First-principles data

Q: What does rVV10 give for CoAsO₄ (space group C2/m, #12) (+2.4% biaxial strain parallel to (100), zero out-of-plane strain)?
A: The calculated bandgap is 0.95 eV.